First-principles data

BaMnN3 (Cmcm)
functional: HSE06
remark: doubtful: it includes the strain energy of another functional's geometry
formation energy: -0.09 eV per atom